{"compound": "hafnium dioxide (HfO₂)", "space_group": "Pbcn", "method": "r2SCANh", "theoretical minimum vertical band gap [eV]": 6.249, "measured": "HfO2 (phase not stated): smallest direct gap = 5.9 eV"}
{"compound": "CaPbSn₂O₆", "space_group": "P4/mmm", "method": "SevenNet-0+D3(BJ) (machine-learned potential)", "remark": "without LO-TO splitting", "highest phonon wavenumber at q = 0 (without LO–TO splitting) [cm⁻¹]": 799}